1. indium aluminum telluride (In2AlTe4) (I-42m), neutral Al interstitial (Al_i), 28-atom cell, from the pure elements: hybrid DFT (HSE06) (remark: doubtful: it includes the strain energy of another functional's geometry) formation energy 1.0 eV
2. MnAl (manganese aluminum) (Pm-3m): DFT-PBEsol volume 12 Å³ per atom